DFT-PBEsol gives a monoclinic W3Ta2Ti(100) slab (space group P2/m, no. 10) (thickness t = 11.2 Å) (remark: doubtful: it includes the strain energy of another functional's geometry) a surface energy of 3.4 J/m2.
DFT (r2SCAN) gives CoNiCu (space group I4mm) a net magnetic moment of 0.8 μB/atom.